Simulation summary

We ran PBEsol on HSE06 geometries on an O-site vacancy next to a Mg-for-Si substitution in alpha-quartz silicon(IV) oxide (P3<sub>2</sub>21, no. 154) (charge -1, spin 1/2, about C1 symmetry, nucleus: O with 2 Si at 1.62 Å, 1.62 Å from the atom with the most spin) and found that its isotropic ¹⁷O hyperfine coupling a is -82.8 MHz, its axial ¹⁷O hyperfine coupling b (A∥ = a + 2b) is -6.67 MHz, its quadrupole coupling eQVzz/h of ¹⁷O is -5.35 MHz and its net spin on the atom (in its Voronoi cell) is 0.051 electrons.
We ran r2SCAN-D4//ωB97X-D3(BJ) on the gas-phase ion-pair formation e⁻ + Ru(CO)4(PH3) → Ru(CO)4⁻ + PH3⁺ + e⁻ (remark: not checked against measurements) and found that its thermochemical threshold energy at 0 K is 8.80 eV.
We ran ωB97X-D3(BJ) on vapor-phase SiF<sub>2</sub> insertion into a bond of MoO<sub>2</sub>Cl<sub>2</sub> producing MoO<sub>2</sub>(SiClF<sub>2</sub>)Cl (remark: a species has a lower, rearranged form) and found that its Mo-Cl distance (broken bond, in the product) is 3.72 Å, its Mo-Cl Mayer bond order (broken bond, in the product) is 0.05, its Mo-Si distance (new bond in the product) is 2.54 Å, its Mo-Si Mayer bond order (new bond in the product) is 0.90, its Si-Cl distance (new bond in the product) is 2.03 Å and its Si-Cl Mayer bond order (new bond in the product) is 1.22.
When interstitial-type O defect near the boundary of non-crystalline HfO<sub>2</sub> on non-crystalline InGaZn<sub>4</sub>O<sub>7</sub> (2.8 Å into the amorphous InGaZn4O7 from interface 1, bonded to 1 In + 1 O + 1 Zn at charge +1, bonded to 1 Ga + 3 Zn at charge -2) is calculated with HSE06 hybrid DFT (remark: one site in one model; the defect moves or rebonds away from this site; its depth differs with its charge; this method missed its lab check), the effective correlation energy U (charge 0) is 1.35 eV and the effective correlation energy U (charge -1) is -0.49 eV.
We ran r2SCAN-D4/SMD//B3LYP-D4 on the oxidative attack of H<sub>2</sub>O<sub>2</sub> on the Si–Si bond of Si(SiH<sub>3</sub>)<sub>2</sub>F–SiH<sub>3</sub> (a cluster representing silicon) in water (microsolvated by 3 additional H2O, c(etchant) = 1 mol/L, oxidation in multiple steps) (remark: this method missed its lab check; in ωB97M-V/SMD it lies below a neighboring minimum, so is no barrier from that side) and found that its Gibbs energy of the first transition state relative to the separated reactants (Si-O forms and H transfer, 25 °C) is 35.2 kJ/mol.
We ran r2SCAN+rVV10 on a free-standing (110) film of 4 cation layers cut from rutile (P42/mnm) SnO2 (at +2% biaxial strain, bare) (remark: not checked against measurements) and found that its effective coordination number in cation layer 1 (counted from the surface, mean of both faces) is 5.3 and its effective coordination number in cation layer 2 (counted from the surface, mean of both faces) is 6.0.
We ran RPBE on interfacial O in the Ir(111)/Si<sub>3</sub>N<sub>4</sub>(0001) coincidence interface (beta polymorph of Si<sub>3</sub>N<sub>4</sub>) (areal solute density 1/1.60 nm⁻², commensurate 25:3 surface cells, θ = 30°, ε(Si<sub>3</sub>N<sub>4</sub>) = 3.2%, 3.2%) (remark: not checked against measurements; an idealized interface, with no sites tried inside the Si3N4) and found that its segregation energy from a substitutional site in bulk Ir (negative if bound) (most stable site) is -3.59 eV.
We ran scalar-relativistic Hartree-Fock on the Na + Au system (two neutral atoms in free space) (lowest-energy state found, with respect to the isolated atoms) (remark: not checked against measurements) and found that its interaction energy (0.25 Å apart) is 8285.8 eV, its interaction energy (0.3 Å apart) is 5303.8 eV, its interaction energy (0.35 Å apart) is 3569.2 eV, its interaction energy (0.4 Å apart) is 2499.1 eV, its interaction energy (0.45 Å apart) is 1792.6 eV and its interaction energy (0.5 Å apart) is 1305.8 eV.
We ran r2SCAN-D4//ωB97X-D3(BJ) on the gas-phase ion-pair formation e⁻ + HfCp(NMe2)3 → Hf(NMe2)3⁺ + Cp⁻ + e⁻ (remark: not checked against measurements) and found that its thermochemical threshold energy at 0 K is 7.68 eV.
When Nb on Ag's site at the top of the slip by 1/6[11-2] on (111) in Ag (metallic silver) (Fm-3m, no. 225) is calculated with RPBE on r2SCAN geometries (remark: not checked against measurements), the segregation energy (on the site nearest the fault plane, negative if bound) is 0.050 eV and the segregation energy (on the lowest site near the fault, negative if bound) is 0.001 eV.
We ran RPBE//rev-vdW-DF2 on the reaction Mo(Cp)* → Mo(cyclo[CCHCHCHCH])* + H* on Si-terminated tetragonal MoSi2(112) and found that its activation barrier from the adsorbed reactant is 2.22 eV.
When a Si atom (bonded to 4 C at 1.80 to 1.92 Å; 1.8 Å from the defect's centre; 1.3 Å into the 4H-SiC from the interface at the C face (000-1) of 4H-SiC) at a C dangling bond (backed by three Si) (charge -1; 0.8 Å into the 4H-SiC from the interface at the C face (000-1) of 4H-SiC) in a stack of polar-face SiO<sub>2</sub>/4H-SiC interface model 4 is calculated with r2SCAN ΔSCF on HSE06 geometries (remark: atoms' shifts narrowly missed their lab check; one small model of the interface; the frozen core made Si's shifts 12% too large in test molecules), the core-level Si 2p binding-energy shift (relative to the mean line inside the 4H-SiC without the defect) is -0.76 eV.
When interstitial B in monoclinic hafnium dioxide (μ<sub>tot</sub>(q = -2) = 1 μB, μ<sub>tot</sub>(q = -3) = 0 μB, q = -2 in a metastable atomic configuration) is calculated with HISS (remark: one charge is never the lowest (negative U); this method missed its lab check), the transition level above valence band (-2/-3) is 5.21 eV and the transition level below conduction band (-2/-3) is 1.37 eV.
We ran r2SCAN+rVV10 on the band of the torsion of SiH bonded to Ge (mixed with the bend of H bonded to two Si; one mode per cell) at the reacting site after the step SiH2Cl* → SiH* + HCl(g) (at two bonded surface atoms (Ge-SiH2Cl and Ge-H)) on otherwise H-saturated Si(110) surface (simulation cell of 1.3 nm²) (remark: the product may have lower forms) and found that its harmonic wavenumber is 526 cm-1 and its harmonic wavenumber with D in place of H is 382 cm-1.
We ran rev-vdW-DF2 on MoCp adsorbed on Mo(111) and found that its shortest bond from adsorbate Mo to surface Mo is 2.57 Å, its longest Mo-C bond length within the adsorbate is 2.37 Å and its C-C bond length within the adsorbate is 1.43 Å.
We ran B2GP-PLYP-D3(BJ)//ωB97X-D3(BJ) on RhH⁻ formation by electron attachment to gas-phase RhHCl with loss of a neutral chlorine atom (remark: not checked against measurements; spin-contaminated) and found that its thermochemical threshold energy at 0 K is 2.54 eV.
When Cl in place of one W atom 2.2 Å below the W(110) surface is calculated with r2SCAN+rVV10 on rescaled rev-vdW-DF2 geometries (remark: the same calculation in rev-vdW-DF2 missed its lab check on pure metals), the substitution energy (Cl taken from gaseous HCl minus ½ H2, W returned to solid W) is 5.13 eV and the segregation energy (from the like site 4.4 Å deep, negative if this site is favored) is -0.25 eV.
When monolayer MoS2, after replacing 1.4 S per nm² by F (1.40 nm² cell) is calculated with r2SCAN+rVV10, the number of broken back bonds in the cell is 0.0.
We ran PBE0-D3(BJ)//ωB97X-D3(BJ) on the gas-phase dissociative ionization e⁻ + SiPh(OMe)2 → Si(OMe)2 + Ph⁺ + 2 e⁻ (remark: not checked against measurements) and found that its thermochemical threshold energy at 0 K is 10.48 eV.
When an In-for-Al substitution in zinc-blende aluminium arsenide (electrically neutral) is calculated with r2SCAN meta-GGA, the distance from In to As (the 4 nearest As) is 2.60 Å and the stretching force constant between In and As (the 4 nearest As) is 6.0 eV/Å².
We ran transition-state theory on ωB97M-V//r2SCAN+rVV10 on the reaction OH* + OctSH → C8H17S* + H2O (OctSH = 1-octanethiol) on a-Al<sub>2</sub>O<sub>3</sub> (7.2 OH/nm²) (lateral cell area 2.22 nm², under 10 Pa of gas) (remark: r2SCAN+rVV10 missed its lab check on sticking probabilities; a lower path may exist; one patch of a glass that a learned potential made; the slab has a lower form) and found that its Arrhenius activation energy of the reaction from the adsorbed state (250 °C) is 1.18 eV, its log10 of the rate constant of the reaction from the adsorbed state in s⁻¹ (250 °C) is 0.7, its log10 of the reverse rate constant in s⁻¹ (250 °C) is 10.5 and its log10 of the reaction probability per collision (250 °C) is -6.6.
When a free-standing 0.66 nm thick (100) film of CoSi (cobalt monosilicide) (P2<sub>1</sub>3, no. 198) (12 atomic planes, top and bottom Co/Si-terminated and truncated 0.87 Å above the next Co/Si plane, ordered H adatoms on the top face at a coverage of 5.2 nm⁻², 300 K, in-plane transport along the better-conducting <100> axis, site-projected within atomic spheres) is calculated with r2SCAN meta-GGA (remark: magnetic here, unlike the bulk, perhaps spuriously), the share of the ballistic conductance (layer 12 from the top, Co) is 16.2 %.
When an O atom (neighbours Zn at 1.92 Å (which has 5 O), Zn at 1.93 Å (4 O), Zn at 1.95 Å (4 O), Zn at 2.06 Å (5 O)) in amorphous ternary oxide containing indium and zinc in a mole ratio of 1 to 5 (no defects, quench #1) is calculated with HSE06 ΔSCF on r2SCAN geometries (remark: not checked against measurements; a learned potential made the glass), the core-level O 1s binding-energy shift (relative to its element's mean in the defect-free film) is -0.58 eV.
We ran LAK on FeSi-type AlPd (remark: not checked against measurements) and found that its Fermi surface area summed over both spins is 16.9 Å⁻², its mean Fermi velocity is 6.82 ×10⁵ m/s and its density of states at the Fermi level is 0.246 states/(eV atom).
We ran RPBE on W dopant at the coincidence-matched Ru(0001)–Ti(0001) heterointerface (A = 1.01 nm² per solute, coincidence lattice of 16:13 surface meshes, azimuthal rotation 13.9°, Ti strained by 2.2% and 2.2%) (remark: not checked against measurements; an idealized interface, with no sites tried inside the Ti) and found that its segregation energy from a substitutional site in bulk Ru (negative if bound) (most stable site) is -0.11 eV.
When the gas-phase dissociative electron attachment e⁻ + AlPhCl → AlCl + Ph⁻ is calculated with B2GP-PLYP-D3(BJ)//ωB97X-D3(BJ) (remark: not checked against measurements), the thermochemical threshold energy at 0 K is 0.93 eV.
We ran PBE0-D3(BJ) on the gas-phase reaction Li(hfac) → Li + hfac (hfac: hexafluoroacetylacetonato) and found that its Li-O distance to the leaving ligand in the reactant is 1.794 Å, its total Wiberg-Mayer bond order to the leaving ligand is 0.25, its Bader charge on the leaving ligand in the reactant is -0.92 e and its electronic dissociation energy to unrelaxed fragments is 553 kJ/mol.
When H<sub>3</sub>PO<sub>4</sub>-promoted Si–N hydrolysis of the silicon nitride model cluster Si(NH<sub>2</sub>)<sub>2</sub>F-N(SiH<sub>3</sub>)<sub>2</sub> in water (3 additional explicit water molecules, 1 M etchant, associative mechanism) is calculated with r2SCAN-D4/SMD//B3LYP-D4 (remark: this method missed its lab check; in ωB97M-V/SMD it lies below a neighboring minimum, so is no barrier from that side), the Gibbs energy of the second transition state relative to the separated reactants (H transfer, 25 °C) is -9.1 kJ/mol and the Gibbs energy of the fifth transition state relative to the separated reactants (H transfer, 25 °C) is -62.9 kJ/mol.
When the (010) surface of β-Ga<sub>2</sub>O<sub>3</sub>, hydroxylated with 5.8 terminal and 5.8 bridging OH groups per nm², following replacement of 5.8 of these groups per nm² with bromine atoms (cell area 1.37 nm²) is calculated with HSE06//r2SCAN+rVV10, the shift of the vacuum level from the unmodified surface (against the potential deep in the slab) is 1.14 eV.
We ran r2SCAN meta-GGA on an O atom (bonded to 1 In, 1 Ga and 1 Zn; 2.93 Å from the defect) at an O vacancy holding one H (charge +1; as H on metal; the missing O was bonded to 1 In, 1 Ga and 1 Zn; nearest metals Zn at 1.9 Å, Ga at 2.0 Å, In at 2.2 Å, Ga at 2.6 Å and Ga at 2.9 Å) in amorphous InGaZnO<sub>4</sub> (remark: not checked against measurements; a learned potential made the glass; without the cell's charged background, about 0.2 eV higher per unit of positive charge; with the core hole its sign may differ) and found that its initial-state O 1s binding-energy shift (relative to its element's mean in the defect-free film) is -0.21 eV and its initial-state O 1s binding-energy shift (relative to the same atom without the defect) is 0.12 eV.
When a N-site vacancy next to a P-for-Si substitution in β-trisilicon tetranitride (P6<sub>3</sub>/m, no. 176) (ground-state configuration in each charge state) is calculated with HSE06 hybrid DFT (remark: not checked against measurements), the transition level above the valence band top at a hydrostatic volume change of -1.5% (+2/0) is 1.726 eV, the transition level above the valence band top at a hydrostatic volume change of +1.5% (+2/0) is 1.773 eV, the transition level above the valence band top at -2% biaxial strain in the (001) plane (+2/0) is 1.431 eV, the transition level above the valence band top at +2% biaxial strain in the (001) plane (+2/0) is 2.042 eV, the transition level above the valence band top at -1% strain under uniaxial stress along [100] in the most favourable orientation (+2/0) is 1.734 eV and the transition level above the valence band top at +1% strain under uniaxial stress along [100] in the most favourable orientation (+2/0) is 1.804 eV.
We ran r2SCAN meta-GGA on polar orthorhombic (Pca21) ZrO2 with Mg on 3.12% of the cation sites and compensating vacancies on 1.56% of the O sites ((111) film at +2% biaxial strain, one quasi-random Zr31MgO63 cell) (remark: not checked against measurements) and found that its mean static permittivity (at fixed strain) is 28.8, its static permittivity normal to the film (at fixed strain) is 27.7, its mean optical permittivity is 4.94, its static permittivity along the long axis a (at fixed strain) is 22.3, its static permittivity along b (at fixed strain) is 31.3 and its static permittivity along the polar axis c (at fixed strain) is 32.8.